{"formula": "tetragonal Hf-Mn compound Hf3Mn", "sg": "P4/mmm, tetragonal", "xc": "DFT (PBE)", "mass density [g/cm³]": 12.90, "average nearest-neighbor distance ⟨dNN⟩ [Å]": 2.834, "a-axis length [Å]": 3.207, "c-axis length [Å]": 7.391, "mean first-shell distance at the Hf site [Å]": 3.126}
{"formula": "orthorhombic ordered Mg0.25Zn0.75Se", "sg": "Pmm2, orthorhombic", "xc": "DFT (PBE)", "mass density [g/cm³]": 4.555, "average nearest-neighbor distance ⟨dNN⟩ [Å]": 2.498, "a-axis length [Å]": 4.099, "length of lattice vector b [Å]": 8.214, "c-axis length [Å]": 5.807, "average Se-site bond length (4 nearest neighbors) [Å]": 2.514}